Simulation summary

The (211) surface of Pt3Sb (Pm-3m) was studied in r2SCAN (remark: perhaps lowered by a distortion), where its surface energy per unit area equals 0.5 J m⁻².